DFT results

The point defect C_O in yttrium aluminum garnet (Y3Al5O12) was studied in DD-RSH-CAM (remark: this charge state isn't settled), where its r_min(C–O), charge state q = +6 equals 1.23 Å and its C off-site displacement, q = +6 equals 2.64 Å.